{"formula": "baddeleyite-type HfO2", "case": "Zr atom occupying a Hf lattice site paired with a Ba atom occupying a Hf lattice site (Zr_Hf–Ba_Hf), charge -1, spin 1/2, about C1 symmetry, nucleus: O with 1 O at 2.04 Å and 4 Hf at 2.12 to 2.74 Å, with the most spin", "xc": "HSE", "remark": "this charge is never the stable one", "principal component of A(¹⁷O) with the smallest absolute value [MHz]": 0.46, "intermediate-magnitude principal value of the ¹⁷O hyperfine tensor [MHz]": -1.19, "principal component of A(¹⁷O) with the largest absolute value [MHz]": -257, "core-polarisation term of the isotropic ¹⁷O HFCC [MHz]": 73.4}
{"formula": "α-Al2O3", "case": "Y atom occupying an Al lattice site paired with a La atom occupying an Al lattice site (Y_Al–La_Al), charge +1, spin 1/2, about C1 symmetry, nucleus: O with 4 Al at 1.82 to 1.98 Å, 2.76 Å from the atom with the most spin", "xc": "HSE", "principal component of A(¹⁷O) with the smallest absolute value [MHz]": 0.42, "intermediate-magnitude principal value of the ¹⁷O hyperfine tensor [MHz]": 0.46, "principal component of A(¹⁷O) with the largest absolute value [MHz]": -10.6, "core-polarisation term of the isotropic ¹⁷O HFCC [MHz]": 2.88}